Simulation summary

r²SCAN run on Mn segregant at the Ti-terminated Cu(111)/TiN(111) coincidence interface, A = 0.66 nm² per solute, coincidence lattice of 4:3 surface meshes, azimuthal rotation 30°, TiN strained by -2.4% and -2.4% (remark: not checked against measurements; an idealized interface, with no sites tried inside the TiN; the conductor would break within itself first) finished: free-surface segregation energy from a substitutional site in bulk Cu (negative if bound) (solute on the Cu fracture surface) = -0.13 eV
HSE06 on r²SCAN geometries run on indium zinc oxide (amorphous, 1 In per 1 Zn), O atom (bonded to 3 In and 1 Zn; 3.48 Å from the defect) at an O vacancy (charge +2; the missing O was bonded to 2 In and 2 Zn; nearest metals Zn at 2.1 Å, In at 2.3 Å, In at 2.5 Å, Zn at 3.0 Å and Zn at 3.1 Å) (remark: such values missed their lab check; a learned potential made the glass; the sign means little, as η is near 1) finished: quadrupole coupling C_Q of ¹⁷O = 1.76 MHz